La2ZnSi (Pmc21)
functional: r2SCAN
volume: 26.7 Å³ per atom

LiHgBr3 (C2/m, no. 12)
functional: rVV10
lowest optical phonon at the zone centre (negative if imaginary): 14.37 cm⁻¹

AuAgCu2 (P4/mmm, no. 123)
functional: OFR2
formation energy: 0.01 eV per atom

SnHfTa2S8 (P2/m, no. 10)
functional: vdW-DF-C09
volume: 20.3 Å³ per atom

SrCu2O2 (I41/amd, no. 141), +2% [001] uniaxial strain
functional: PBEsol
volume: 14.3 Å³ per atom

KGeBi (R3m), on the lattice of KGeSb
functional: PBEsol+D3(BJ)
remark: doubtful: the gap is so narrow that the bands may be crossed or inverted
calculated smallest direct gap: 0.136 eV

Ge3Te4 (R-3m)
functional: r²SCAN+rVV10
lowest optical phonon at the zone centre (negative if imaginary): 23.68 cm⁻¹

SnGe12Si3 (P3m1)
functional: HSE06
calculated band gap: 0.15 eV

Ba2SeH2 (P-3m1, no. 164)
functional: HSE06
density: 4.338 g/cm³
mean distance to the nearest neighbour: 2.819 Å
lattice constant a: 4.582 Å
lattice constant c: 7.489 Å
mean distance from the Ba site to its 4 nearest neighbours: 2.777 Å

Zn7S4Te3 (R3m, no. 160)
functional: r2SCAN
electron effective mass: 0.16 electron masses

CrB (Cmcm), +2.25% shear strain between [001] and [010]
functional: PBEsol
remark: without LO-TO splitting
highest zone-center phonon: 841 cm⁻¹

NiCu3 (Pm-3m, no. 221)
functional: HSE06
density of states within about 0.2 eV of the Fermi level: 0.345 states/eV per atom
mean Fermi velocity: 7.156 10⁵ m/s

ordered GaAs0.25P0.75 (Cm, no. 8)
functional: PBEsol
bulk modulus: 81 GPa

D019 Mn3Ge, under biaxial strain of +0.8% in the (0001) plane
functional: r2SCAN
strain normal to the (0001) plane: -0.240 %

Th3P4-type Ti3N4 (I-43d)
functional: LDA
calculated band gap: 0.15 eV
experimental value: Ti3N4 (phase not stated): optical gap = 0.93 eV

Hf3Rh (Fm-3m, no. 225), at the lattice parameters of Nb3Rh
functional: HSE06
calculated band gap: 0.00 eV